Calculated properties

[HSE06 ΔSCF on r2SCAN geometries] In-Ga-Zn oxide (amorphous, 3:1:1 metal atomic ratio), Ga atom (neighbours O at 1.88, 1.90, 1.93 and 2.03 Å; H at 1.66 Å; nearest metal Zn at 2.89 Å; 1.66 Å from the defect) at an O vacancy holding two H (charge 0; as two H on metals; the missing O was bonded to 3 In and 1 Ga; nearest metals Ga at 1.8 Å, In at 2.3 Å, In at 2.7 Å, In at 2.7 Å and In at 3.4 Å) (remark: not checked against measurements; a learned potential made the glass): Ga 2p core-level shift (CLS) from the mean Ga binding energy in the pristine film = -0.16 eV
[HSE06] Si2N2O in Cmc21, vacancy of Si next to interstitial H, charge -2, spin 1/2, about C1 symmetry, nucleus: Si with 1 O at 1.63 Å and 3 N at 1.70 to 1.75 Å, 1.7 Å from the atom with the most spin (remark: the isotropic part lacks core polarization): ²⁹Si A-tensor principal component of least magnitude = 18.1 MHz, ²⁹Si hyperfine parameter A2 (principal values ordered by magnitude) = 25.6 MHz, largest-magnitude principal value of the ²⁹Si hyperfine tensor = 25.8 MHz
[r2SCAN + T-matrix and Boltzmann transport] 4H-SiC, Wᵢ center, direction-averaged, 4H stacking, 1 × 10²⁰ uncharged defects per cm³ (remark: this method missed its lab check): reduction in lattice thermal conductivity at room temperature = 77 %, 300 K thermal resistivity rise due to defects = 7.6 m K/kW
[rev-vdW-DF2//r2SCAN+rVV10] Si₀.₅Ge₀.₅(100)-(2×1), one H per dimer atom, with 3.3 HF nm⁻² adsorbed, cell area 1.23 nm² (remark: a rebuilt layer, which a real surface needn't reach; one random arrangement of the alloy; r2SCAN+rVV10 missed its lab check on level shifts): modification-induced vacuum level shift, measured against the potential deep inside the slab = 0.39 eV
[PBEsol] volume diffusion of Si in fcc Cu (remark: the same calculation in r2SCAN missed its lab check): ΔE_sub of Si relative to the most stable Si state there = 0.00 eV, relative energy of the substitutional Si–vacancy pair on Cu sites, referenced to the most stable Si state there = 1.14 eV
[a collision-limit estimate on CCSD(T)//PBE0-D3(BJ)] the gas-phase reaction [YBr3]2 → 2 YBr3 (remark: not checked against measurements): log10 of an upper bound on the high-pressure rate constant in s⁻¹ at 200 °C = -4.7, log10 of an upper bound on the high-pressure rate constant in s⁻¹ at 300 °C = -0.6, log10 of an upper bound on the high-pressure rate constant in s⁻¹ at 400 °C = 2.3
[r2SCAN+rVV10 with HSE06 band edges] gallium antimonide (GaSb), La_Ga center (remark: an unsure finite-size correction; not converged with the cell's size; spin-orbit coupling matters here, and is left out; less sure for a partly filled d or f shell; a charge may not be stable): (0/+2) charge transition level above the VBM = 0.19 eV, (0/+2) charge transition level below the CBM = 0.69 eV
[B2GP-PLYP-D3(BJ)//ωB97X-D3(BJ)] dissociative electron capture by gaseous IrCl₃(OH) to give IrCl₂(OH)⁻ and atomic chlorine (remark: not checked against measurements): thermodynamic threshold energy at 0 K = -0.51 eV
[ωB97M-V/SMD//B3LYP-D4] aqueous cleavage of the Hf-O bond of Hf(OH)3-OTi(OH)3 (a cluster model of doped or mixed HfO2) by HF2⁻, 3 extra explicit H2O, [etchant] = 1 M, incoming ligand coordinates to the metal first (remark: this method missed its lab check; includes the metal's uptake of water; the metal may hold too few waters; forms with a further bridge, which can be much lower, were left out): G_rel of the reactant complex (RC) at 25 °C, with the infinitely separated reactants set to zero = -20.2 kJ/mol, Gibbs energy change at 25 °C from the separated reactants to the first intermediate (bond uncleaved, metal bearing a new group other than water) = -91.5 kJ/mol, G_rel(TS2) at 25 °C (Hf–F bond making, isolated reactants = 0) = -51.7 kJ/mol, Gibbs free energy change at 25 °C from the separated reactants to the second intermediate, with the bond intact and a new non-water ligand on the metal center = -124.0 kJ/mol, free energy of the third transition state (3 hydrogen transfers) relative to the isolated reactants at 25 °C = -60.3 kJ/mol, Gibbs free energy of the third intermediate (bond intact, new non-water ligand on the metal) relative to the separated reactants at 25 °C = -104.7 kJ/mol
[rev-vdW-DF2] surface reaction CH₃CH(CH₃)CH₂C(CH₃)CH₃_ads → CH₃CH(CH₃)CHC(CH₃)CH₃_ads + H_ads on single-crystal Ru(0001): breaking C-H bond distance at the TS = 1.43 Å, ν‡ (magnitude of the imaginary frequency, fixed slab) = 547 1/cm, Bader charge on the adsorbate in the transition state (net) = -0.14 e, E_ZPE(TS) − E_ZPE(IS) = -0.10 eV
[ωB97M-V//ωB97X-D3(BJ)] gaseous GeF, name: fluorogermylidyne radical: Ge 4p component of the MO hosting the attached electron after geometry relaxation of the anion = 94 %, F 2p component of the MO hosting the attached electron after geometry relaxation of the anion = 5 %, root-mean-square (RMS) radius of the orbital occupied by the extra electron in the geometry-optimized anion = 2.0 Å
[PBE0-D3(BJ)//ωB97X-D3(BJ)] gaseous GaCl(AsH3), name: (arsine)chlorogallium (remark: not checked against measurements): VIE = 8.98 eV, adiabatic IP = 8.26 eV, EA_v = 0.19 eV, adiabatic electron affinity EA_ad = 0.33 eV, negative-ion vertical detachment energy = 0.46 eV